{"compound": "clean W(110) surface", "system": "surface W atom (bonded to 10 W, and to 2 C of the adsorbate; 0.1 Å above the adsorbate-free surface's top heavy atom) beside intact adsorbed C2H4, at a coverage of 0.88/nm²", "method": "r²SCAN on r²SCAN+rVV10 geometries", "Bader effective charge of tungsten in the ground state [e]": 0.32, "W Bader charge (core-hole state, incl. hole charge) [e]": -0.27}
{"compound": "(OH + H)/Ge(100)-(2×1) (one pair per dimer, all OH on one side of the row)", "system": "W atom (in F5W; bonded to 5 F, and to O of the surface) of the adsorbed product of the step O-H* + WF6 → O-WF5* + HF, at a coverage of 0.78/nm²", "method": "r²SCAN on r²SCAN+rVV10 geometries", "remark": "the product may have lower forms", "Bader effective charge of tungsten in the ground state [e]": 3.32}